First-principles data

ScNbP (#62); DFT-r2SCAN; formation energy -1.16 eV/atom
HfTa3C4 (#65); DFT-r2SCAN; volume 11.4 Å³/atom
NaZr2S4 (#166), V_S×, S-rich; DFT-r2SCAN; formation energy 4.05 eV
Ta63NbN64 (#225); DFT-PBEsol; calculated band gap 0.00 eV
Nb2PdTe6 (#12); vdW-DF-cx; formation energy -0.41 eV/atom
Ag2ZnGeTe3Se (Cm); a search for surface states (r2SCAN+rVV10, from the crystal's gap and with no slab) (remark: with no slab calculated); calculated semilocal surface band gap 0.00 eV
HfZrC2 (P4/mmm), (110) surface; DFT-PBEsol; surface energy 1.88 J/m2
Ag3InGa2Se6 (#82); DFT-r2SCAN; volume 25.9 Å³/atom
Al2IrO6 (#150); r2SCAN+rVV10; largest atomic moment 1.04 μB; magnetisation 0.00 T; lead of parallel spins over the best other order -87.2 meV per magnetic atom
In3Ga5O12 (#230), F_i; r2SCAN, against HSE06's band edges; defect's donor level, below the conduction-band bottom 1.00 eV; defect's acceptor level, above the valence-band top 2.39 eV; defect's deepest level, from the nearer band edge 1.00 eV
CuCdAlTe3 (#8); r2SCAN+rVV10; bulk modulus 52 GPa
beta-SiB3, Cl_i; a hydrogen-like model (on r2SCAN's band mass) (remark: a hydrogen-like estimate); defect's donor level, below the conduction-band bottom 0.05 eV; defect's deepest level, from the nearer band edge 0.05 eV